## ordered Zr0.75Ti1.25N in Amm2, orthorhombic
r²SCAN results
average DOS within approximately ±0.4 eV of the Fermi level: 0.476 states/eV per atom

## Cs2NF in Imm2, orthorhombic, (100) face, 3.7 Å thin film
GGA-PBEsol results
average nearest-neighbor distance: 2.642 Å
z_max − z_min of the slab's atomic positions: 1.438 Å
separation of the closest pair of atoms: 2.618 Å

## CsCl-type iron monoaluminide, (110) face, 10.1 Å thin film
LDA (VWN) results
average DOS within approximately ±0.2 eV of the Fermi level: 1.034 states/eV per atom
spin polarisation near the Fermi level: -55.42 %
maximum spin magnetic moment on a single atom: 1.730 Bohr magnetons

## wurtzite InP in P63mc, (10-10) surface, 10.7 Å film
LDA results
CBM depth below vacuum: 4.3 eV
experiment: InP (zincblende, F-43m): electron affinity = 4.35 eV (300 K)

## NbTiSi4 in F222, orthorhombic, (110) face, 4.1 Å thin film
GGA-PBE results
remark: doubtful: it includes the strain energy of another functional's geometry
E_surf: 2.0 J/m2

## Ti2CN in P-3m1, trigonal, (10-10) face, 10.4 Å thin film
AM05 results
remark: doubtful: it includes the strain energy of another functional's geometry
E_surf: 2.7 J/m2

## α-gallium fluoride
HSE results
theoretical largest E_g near the Fermi energy: 7.738 eV
theoretical ε(lowest unoccupied) − ε(highest occupied): 7.738 eV
experiment: band gap = 9.6 eV (rhombohedral)

## GeSiN2O in P21, (001) surface, 9.6 Å film
LDA results
VBM depth below vacuum: 6.8 eV

## ordered Bi2Se0.5S0.5 in P-3m1, trigonal
r²SCAN+D3(BJ) results
average DOS within approximately ±0.4 eV of the Fermi level: 0.403 states/eV per atom

## Al2Cd in Immm, orthorhombic, (100) face, 7.2 Å thin film
GGA-PBEsol results
electron work function: 4.0 eV

## B6AsN5 in P31m
GFN1-xTB (tight binding) results
hole effective mass m_h* harmonically averaged over directions: 0.874 m_0
Hill shear modulus: 260.7 GPa
polycrystalline Young's modulus (Hill): 611.9 GPa
maximum zone-centre vibrational frequency of the computational cell: 1037 cm-1
BAs–BN mixing energy (P63mc endmembers as reference): 377.1 meV per atom
polycrystalline Poisson's ratio ν (Hill average): 0.173

## Fe3Re in P6_3/mmc, hexagonal, (10-10) face, 8.7 Å thin film
r²SCAN results
remark: doubtful
electron work function: 4.8 eV

## WMoN2 in P3m1, (11-20) surface, 7.3 Å film
GGA-PBE results
electron work function: 3.9 eV

## GdNaO2 in I4_1/amd, tetragonal, V_Gd^{×} center, periodic cell with 32 atoms
GGA-PBE results
mean radial displacement of the defect's first coordination shell (positive outward): 0.243 Å
maximum atomic displacement in the host lattice: 0.362 Å

## Al2YGe2 in P-3m1, trigonal, V_Al^{×} center, periodic cell with 30 atoms
LDA results
average DOS within approximately ±0.4 eV of the Fermi level: 0.250 states/eV per atom

## ordered MoS0.5Se1.5 in P3m1, trigonal, S_i^{×} center, 24-atom supercell, elemental reference states
PET-OMat-S+D3(BJ) (machine-learned potential) results
E_f: 2.5 eV

## CaSO4 (calcium sulfate) in Pmn2_1, orthorhombic, V_Ca^{×} center, 24-atom supercell, elemental reference states
vdW-DF-cx results
remark: doubtful: it includes the strain energy of another functional's geometry
E_f: 11.3 eV

## LiMoC2 in R-3m, (11-20) surface, 6.1 Å film
LDA results
electron work function: 4.9 eV

## ZnCd5Se3Te3 in Cm, monoclinic, V_Cd^{×} center (site 1 of 5), periodic cell with 36 atoms
r²SCAN results
mean radial displacement of the defect's first coordination shell (positive outward): -0.171 Å
maximum atomic displacement in the host lattice: 0.392 Å

## PtHfSe3Te in Pm, monoclinic
PET-MAD-S 1.6 (machine-learned potential) results
remark: doubtful: it includes the strain energy of another functional's geometry
heat of formation: -0.8 eV/atom

## Sb2Te3 in R-3m, sheet, 2 layers
LDA results
hole effective mass m_h* harmonically averaged over directions: 0.117 m_0

## NbScC2 in R-3m, rhombohedral, V_Sc^{×} center, 28-atom supercell under +1% (0001) biaxial strain ({111} of the parent cubic lattice), pure-element chemical potentials
PET-MAD-S 1.6 (machine-learned potential) results
E_f: 7.8 eV

## CrTiB in P-62m, hexagonal, Cl_B center (next to 6 Cr and 3 Ti), doped with 16.7% chlorine
r²SCAN+rVV10 results
average DOS within approximately ±0.4 eV of the Fermi level: 0.457 states/eV per atom
spin polarisation near the Fermi level: -25.82 %
net spin magnetic moment per cell: 7.599 Bohr magnetons
maximum spin magnetic moment on a single atom: 1.638 Bohr magnetons

## ordered Si0.5Ge0.5 in Imm2, orthorhombic, Si_Ge^{×} center (site 5 of 5), periodic cell with 30 atoms
GFN1-xTB (tight binding) results
theoretical largest E_g near the Fermi energy: 0.337 eV
theoretical ε(lowest unoccupied) − ε(highest occupied): 0.337 eV
experiment: Si0.5Ge0.5 (alloy, amorphous): optical gap = 1.43 eV (film, hydrogenated a-Si,Ge:H, about 50 at.% Ge, magnetron sputtered, Tauc plot)

## AlCuAsI in R3m, rhombohedral
PBE+D3(BJ) results
lattice parameter a: 3.847 Å
c-axis length: 21.13 Å
volumetric mass density: 5.380 g cm⁻³
average nearest-neighbor distance: 2.507 Å
mean interlayer d-spacing: 7.042 Å

## C54 titanium disilicide, (001) face, 10.6 Å thin film
GGA-PBEsol results
E_surf: 2.1 J/m2

## AlGa2In3As6 in P3m1, trigonal, Sn_As center (site 6 of 6), substituted fraction x = 1/18
optB88-vdW results
remark: doubtful: it includes the strain energy of another functional's geometry
substitutional energy: 1.6 eV

## Sn4Si4C5Ge3 in Pm, monoclinic, V_Sn^{×} center (site 1 of 4), 32-atom supercell, elemental reference states
r²SCAN+D3(BJ) results
E_f: 2.8 eV

## ordered Ge0.25Sn0.75O2 in Immm, orthorhombic, N_O center (site 3 of 3), substituted fraction x = 1/16
SevenNet-l3i5 (machine-learned potential) results
substitutional energy: 4.6 eV

## AgNaO in F-43m, cubic, (110) face, 6.0 Å thin film
RPBE results
theoretical bandgap energy: 0.5 eV

## Al4GeO8 in C2/m, monoclinic
rigid-ion Morse (force field) results
atomic volume: 10 Å³ per atom

## B2SbP in P-4m2, tetragonal
GGA-PBEsol results
maximum zone-centre vibrational frequency of the computational cell: 723.4 cm-1
BP–BSb mixing energy (F-43m endmembers as reference): 134.4 meV per atom